DFT results

- monoclinic zirconium dioxide, migration of the Fe interstitial, charge state +3, unpaired electrons: 3: RPA+ on HSE06's orbitals (remark: If the spin changes on the way, to 5 unpaired electrons, the barrier in r2SCAN could be as low as 2.87 eV; If the spin changes on the way, to 5 unpaired electrons, the barrier in HSE06 could be as low as 2.59 eV; this method missed its lab check) migration energy E_m parallel to [1 0 1] 3.15 eV
- anatase titanium dioxide, diffusion of the Si_Ti-Vac_Ti complex, charge state -4: HSE (remark: this method missed its lab check) migration energy E_m parallel to [1 0 0] 2.38 eV
- InGaZnO4 (P2/m), N migration by the interstitial mechanism, ordered crystalline, charge -1: HSE E_mig along [0 1 0] 1.33 eV
- SiC, Al migration by the interstitial mechanism, 3C, charge +3: CCSD(T) embedded in RPA+ (remark: this method missed its lab check) barrier to long-range migration in 3D 3.11 eV
- SrBi2O6 (P-31m), migration of the O interstitial, path: the easiest: HSE06 on a learned potential's paths migration energy barrier 1.84 eV
- Al2O3 (C2/m), Na migration by the interstitial mechanism, θ-phase, charge +1: HSE E_mig along [0 1 0] 0.39 eV
- polar orthorhombic hafnia, diffusion of the Sn_Hf-Vac_Hf complex, charge state -4: HSE (remark: The r2SCAN search in the smaller supercell gave a path whose top lies 0.5 eV above this path's highest saddle in that same cell; The r2SCAN search in 96 sites also met a path whose top is at only about 2.2 eV) E_mig along [0 0 1] 2.48 eV, highest transition-state energy among solute hops 2.48 eV
- zinc blende boron nitride, migration of the Ge interstitial, charge state +2: RPA+ on HSE06's orbitals (remark: this method missed its lab check) barrier to long-range migration in 3D 4.94 eV